[r²SCAN+SOC] Zr2Rh2Ag (P4/mbm, #127), Ti_Zr defect, 1 in 12: density of electronic states g(E) within roughly 0.4 eV on either side of the Fermi level = 0.638 states/eV per atom